Crystal; Symmetry; Case; Method; Result
In4AlNSb4; R3m; -; r²SCAN; lowest zone-center optical phonon frequency (negative if imaginary) 21.61 cm⁻¹
monoclinic Cd1 S2 Sn1; C2/m; -; GGA-PBEsol; lowest zone-center optical phonon frequency (negative if imaginary) 68.02 cm⁻¹
orthorhombic Pd1 Ru1 Y2 Zn1; Imm2; -; r²SCAN; lowest zone-center optical phonon frequency (negative if imaginary) 109.7 cm⁻¹
SrMg2TeO6; R-3; at 2.5 GPa; GGA-PBEsol; "lowest zone-center optical phonon frequency (negative if imaginary) 104.9 cm⁻¹; direction-averaged optical dielectric constant 3.468; orientationally averaged refractive index in the long-wavelength limit 1.862; birefringence Δn (n_e − n_o) 0.060"
orthorhombic ordered HgS0.5Se0.5; Pmn2_1; -; Stillinger-Weber (force field); lowest zone-center optical phonon frequency (negative if imaginary) 48.69 cm⁻¹
NiAs-type BaO; P63/mmc; -3% biaxial strain in the (11-20) plane, other dimensions held; HSE06; lowest zone-center optical phonon frequency (negative if imaginary) 89.18 cm⁻¹
perovskite KZnF3; Pm-3m; +3% biaxial strain in the (001) plane; GGA-PBEsol; lowest zone-center optical phonon frequency (negative if imaginary) 101.0 cm⁻¹
rhombohedral Cs1 La1 S1 Te1; R3m; -; r²SCAN; "lowest zone-center optical phonon frequency (negative if imaginary) 51.75 cm⁻¹; average lattice thermal conductivity at 300 K 1.658 W m-1 K-1; lattice thermal conductivity perpendicular to the c axis at 300 K 1.928 W m-1 K-1; κ_L,c(300 K) 1.119 W m-1 K-1; average lattice thermal conductivity of the isotopically pure crystal at 300 K 1.665 W m-1 K-1"